Calculated properties

Q: What does HSE06 (relaxed in HSE06) give for the chlorine-on-oxygen substitutional defect in amorphous indium-gallium-zinc oxide (In:Ga:Zn molar ratio of 1:1:2) (remark: a learned potential made the glass; not checked against measurements; the sites that gave a value needn't be typical)?
A: The standard deviation over sites of the Fermi level, counted upwards from the conduction band minimum, at which the ion takes two electrons and parts into a neutral O vacancy and a distant ion (charge +1) is 0.24 eV.

Task: estimate the DD-PBE0 result for the fluorine-on-oxygen substitutional defect in amorphous indium-gallium-zinc oxide (In:Ga:Zn molar ratio of 4:1:1) (remark: a learned potential made the glass; not checked against measurements; the sites that gave a value needn't be typical; some of the neutral vacancies are shallow in r2SCAN, and may ionise in a larger cell).
Answer: standard deviation over sites of the Fermi level, counted upwards from the conduction band minimum, at which the ion takes two electrons and parts into a neutral O vacancy and a distant ion (charge +1) 0.10 eV